According to a mean-field microkinetic model on optB88-vdW//rev-vdW-DF2 (worse than guessing on published processes), thermal ALD of HfN on Hf/N-terminated HfN(100) from Hf(N(CH3)2)3Cp, then NH3, then H2 (doses: 10 Pa for 2 s then 100 Pa for 10 s then 100 Pa for 10 s, with 5 s purges) (remark: this model missed its lab check; the model lacks some of a nitride's states, so a lack of growth may be false; growth from the precursor alone may be false; the model has no sink for the precursor's carbon, so any that stays limits growth; saturation is unsure, as dense layers rebuild the surface; no growth of HfN, with solid C favoured; that may be false, as this functional puts deposition too far uphill) has a net Hf growth per cycle (200 °C) of 0.021 atoms/nm², a net N growth per cycle (200 °C) of 0.028 atoms/nm², a net Hf growth per cycle (300 °C) of 0.073 atoms/nm² and a net N growth per cycle (300 °C) of 0.097 atoms/nm². At the level of a mean-field microkinetic model on RPBE//rev-vdW-DF2 (worse than guessing on published processes), thermal ALD of HfSi films on a (210)-oriented, Si-terminated HfSi substrate (b < c < a) by successive exposures to HfCl4 and Si3H8 (doses: 10 Pa for 2 s then 100 Pa for 10 s, with 5 s purges) (remark: this model missed its lab check; no growth of HfSi; that may be false, as this functional puts deposition too far uphill) shows a net Hf growth per cycle (100 °C) of 0.00 atoms/nm², a net Si growth per cycle (100 °C) of 0.00 atoms/nm², a net Hf growth per cycle (200 °C) of 0.00 atoms/nm², a net Si growth per cycle (200 °C) of 0.00 atoms/nm², a net Hf growth per cycle (300 °C) of 0.00 atoms/nm² and a net Si growth per cycle (300 °C) of 0.00 atoms/nm².